Zn4CuMn in P4/mmm; r²SCAN; volume: 13.6 Å³/atom
NaIn2NpCl6 in C2/m; r2SCAN+rVV10 shifted to the HSE06 gap; refractive index at long wavelengths: 1.88; electronic permittivity: 3.54; refractive index at 589 nm: 1.93; birefringence at long wavelengths: 0.013; birefringence at 589 nm: 0.018; Abbe number: 22
SnAl5Ba5 in P-6m2; r²SCAN; interband ε2 (3 eV): 15; interband ε2 (5 eV): 4.1
C2H10MgN8O4 in P21/c; r2SCAN+rVV10; field gradient Vzz (Mg): -0.59 ×10²¹ V/m²; field gradient's asymmetry (Mg): 0.70; quadrupole coupling size (Mg): 2.82 MHz; highest NQR line (Mg): 0.785 MHz; field gradient Vzz (C): -2.24 ×10²¹ V/m²; field gradient's asymmetry (C): 0.78
AgAu4Zn10 in R-3m; r²SCAN; resistivity times mean free path along worst axis: 11.8 ×10⁻¹⁶ Ω m²
InZnF3 in Pm-3m; r²SCAN; nearest neighbours (Zn–F): 2.06 Å; nearest neighbours (In–F): 2.91 Å
PdYb2Ge6 in Cmce; r²SCAN; resistivity times mean free path along worst axis: 42.2 ×10⁻¹⁶ Ω m²
NaPd6InO8 in Pm-3; r²SCAN; formation energy: -0.90 eV/atom
Cu3CeCl8 in C2/m; r2SCAN+rVV10; magnetisation: 0.042 T; spin polarisation at Fermi level: -100 %
AlZn3Ca2Ge4 in P-4m2; r²SCAN; colour CIELAB (L*): 77; colour CIELAB (a*): 0.00; colour CIELAB (b*): -4; colour CIELAB (C*): 4
Li2OHAt in Pnma; r²SCAN; electron mass (along b): 0.33 m_e; electron mass (along c): 0.34 m_e; electron mass (along a): 0.37 m_e
SrGe2P2 in P4_2mc; r²SCAN; shear modulus: 31.1 GPa; Young's modulus: 78.7 GPa; Poisson ratio: 0.27; density: 4.15 g/cm³; hydrostatic bulk modulus: 55.9 GPa; universal anisotropy index: 1.0
Bi12Rh4Ca in Im-3; r2SCAN+rVV10; plasma frequency: 2.21 eV; rms Fermi velocity: 3.64 ×10⁵ m/s; resistivity times mean free path: 40.5 ×10⁻¹⁶ Ω m²
C2H6N3O4PS in Cc; r2SCAN+rVV10; electrons per atom (filled shells, C 2p): 2.4; band centre from the valence band top (filled shells, C 2p): -5.59 eV; electrons per atom (filled shells, H 1s): 0.5; band centre from the valence band top (filled shells, H 1s): -7.71 eV; electrons per atom (filled shells, P 3p): 1.1; band centre from the valence band top (filled shells, P 3p): -5.50 eV
V5Rb3O14 in P31m; r²SCAN; electrons per atom (filled shells, Rb 4p): 6.0; band centre from the valence band top (filled shells, Rb 4p): -8.19 eV; electrons per atom (filled shells, V 3d): 2.9; band centre from the valence band top (filled shells, V 3d): -3.24 eV; electrons per atom (filled shells, O 2p): 4.8; band centre from the valence band top (filled shells, O 2p): -2.16 eV
AgTe2Se in I4/mmm; r2SCAN+rVV10; electrons per atom (filled shells, Ag 4d): 9.8; band centre from the Fermi level (filled shells, Ag 4d): -4.22 eV; electrons per atom (filled shells, Te 5s): 1.9; band centre from the Fermi level (filled shells, Te 5s): -11.59 eV; electrons per atom (filled shells, Te 5p): 4.1; band centre from the Fermi level (filled shells, Te 5p): -3.49 eV
Sn4Zn2Ca3 in C2/m; r²SCAN; interband ε2 (0.5 eV): 11; interband ε2 (0.75 eV): 10; interband ε2 (1 eV): 14; interband ε2 (1.25 eV): 19; interband ε2 (1.5 eV): 20; interband ε2 (2 eV): 25
Y3CrAl3Si2 in P-62m; r²SCAN; largest spin moment within a sphere: 3.06 μB
SrBaAs in F-43m; r2SCAN+rVV10; electrons per atom (filled shells, Ba 5p): 6.0; band centre from the Fermi level (filled shells, Ba 5p): -14.47 eV; electrons per atom (filled shells, As 4s): 1.8; band centre from the Fermi level (filled shells, As 4s): -10.51 eV; electrons per atom (filled shells, As 4p): 4.9; band centre from the Fermi level (filled shells, As 4p): -2.62 eV
GdSeO3F in P-1; r²SCAN; mean electron effective mass: 10.00 m_e
Mg7Ni2Cu2 in C2/m; r²SCAN; permittivity at 633 nm (ε1): -17; permittivity at 633 nm (ε2): 22
UPr2Ba3As6 in C2/m; HSE (remark: 4f levels left out); calculated least direct gap: 1.04 eV; calculated band gap with spin-orbit coupling: 0.85 eV; calculated least direct gap with spin-orbit coupling: 0.94 eV
Nb2MnMg2O8 in C2/c; r2SCAN+U; elastic constant (C46): 0.6 GPa
Mo4W5Nb in P4/mmm; r²SCAN; states at Fermi level with spin-orbit coupling: 0.46 per eV per atom